- wurtzite-structure AlN containing 16.7 at.% magnesium and 16.7 at.% zirconium relative to total cations, (0001) film at -1% biaxial strain, one quasi-random Al32Mg8Zr8N48 cell: r²SCAN+rVV10 mean Bader charge of N -2.33 e
- cubic CdTe (F4̄3m), in shear on (110) along [001], other stresses relaxed: r²SCAN volume change (at 1.4% shear strain) 0.0 %, volume change (at 3.5% shear strain) 0.0 %, volume change (at 7% shear strain) -0.1 %, volume change (at 10.5% shear strain) -0.3 %, volume change (at 14% shear strain) -0.6 %, volume change (at 17.5% shear strain) -1.0 %
- clean AlAs(110), neutral B atom on Al's site, 1.36 nm² cell: r²SCAN+rVV10 mean length of the B atom's bonds to the host (in the top atomic layer) 2.07 Å, mean length of the B atom's bonds to the host (in the second atomic layer) 2.16 Å, mean length of the B atom's bonds to the host (in the third atomic layer) 2.17 Å, mean length of the B atom's bonds to the host (in the fourth atomic layer) 2.17 Å, mean length of the B atom's bonds to the host (in the sixth atomic layer) 2.17 Å
- 4H-SiC, scandium–scandium complex (ScSi–ScSi), 4H polytype, charge -1, spin 1/2, on the quasi-cubic site of Si and the quasi-cubic site of Si, about C1 symmetry, nucleus: Si with 4 C at 1.81 to 1.89 Å, 1.81 Å from the atom with the most spin, mean of 2 alike: PBEsol on HSE06 geometries (remark: the isotropic part lacks core polarization) isotropic ²⁹Si hyperfine coupling a 13.1 MHz, axial ²⁹Si hyperfine coupling b (A∥ = a + 2b) 0.18 MHz